Compound  Theory  Remark  I–H distance in the product (broken bond) [Å]  Mayer's bond order for the ruptured iodine-hydrogen bond in the reaction product  Ru–I internuclear separation for the product's new bond [Å]  Mayer bond order of the new Ru-I bond in the product  Ru–H internuclear separation for the product's new bond [Å]  Mayer bond order of the new Ru-H bond in the product
the gas-phase oxidative addition Ru(CH2CHCHCH2)(CO)2 + HI → RuH(CH2CHCHCH2)I(CO)2  ωB97X-D3(BJ)  a species has a lower, rearranged form; the path may end in a higher isomer of the product  4.25  0.03  2.73  0.84  1.59  0.78